Calculated properties

We ran r2SCAN on Co3NiSi8 [C2/m] (-0.5% uniaxial strain along [010]) and found that its maximum distance from Co to its first-shell neighbors is 2.313 Å and its average lateral strain is 0.156 %.

Measurements on Al0.5In0.5N (alloy, wurtzite, P63mc) find an optical gap of 2.56 eV (film, sputtered on sapphire, degenerate n-type 10^20-10^21 cm-3, Burstein-Moss shifted). When InAlN2 [P3m1] is calculated with GW (G0W0@LDA), the calculated Eg (direct) is 2.016 eV.

When SnCdTi4C2 [P-6m2, No. 187] (+1.2% biaxial strain in the (0001) plane) is calculated with LDA, the average volume per atom is 14 Å³ per atom.

When ordered W0.25Mo0.75Te2 [Pmm2, No. 25] is calculated with rev-vdW-DF2, the unit-cell parameter a is 3.535 Å, the lattice constant b is 14.07 Å, the c-axis length is 6.124 Å, the mass density is 8.136 g/cc, the nearest-neighbor distance averaged over all atoms is 2.732 Å and the shortest Mo–X distance (X in the first shell) is 2.731 Å.

We ran PBE+D3(BJ) on ZrTe2 [P-3m1, No. 164] (+3% biaxial strain in the (0001) plane) and found that its strain along the (0001) plane normal is -1.409 %.

When Ti2HfPb3O9 [Pmm2, No. 25] is calculated with LDA (remark: doubtful), the electron effective mass m* is 1.01 m₀.

When ZrTiO4 [P21/m] (at 5 GPa) is calculated with PBE, the average volume per atom is 11 Å³ per atom.

As measured, unstrained BaS (Fm-3m) has a band gap of 4.0 eV. When BaS [P63/mmc, No. 194] (+0.8% uniaxial strain along [1-100]) is calculated with PBE, the calculated energy band gap is 2.3 eV.